Simulation summary

compound  case  theory  remark  stable defect charge at E<sub>F</sub> − E<sub>V</sub> = 0, with E<sub>V</sub> that of a-InGaZnO<sub>4</sub> [e]
O-deficient site (V_O) with added N close to the a-SiO<sub>2</sub>/a-InGaZnO<sub>4</sub> interface  0.3 Å from interface 1 on the amorphous SiO<sub>2</sub> side  TASK  one site in one model; shallow levels aren't counted; the passivant doesn't stay bonded at the defect; includes a wider rearrangement of the stack; a more oxidized form may be more stable; its depth differs with its charge  5